Computed values

the reaction H2O* → OH* + H* on Rh(111) precovered with 3.0 PF3 per nm², 1.01 nm² cell | r2SCAN+rVV10//rev-vdW-DF2 (remark: the same calculation in rev-vdW-DF2 missed its lab check on clean surfaces' barriers; the slab's lower magnetic state isn't used) | activation barrier from the adsorbed reactant: 1.05 eV | reverse activation barrier from the separately adsorbed products: 1.14 eV | energy of the transition state relative to the gas-phase reactant: 0.32 eV | energy of the transition state less that on the clean surface, both relative to the gas: 0.00 eV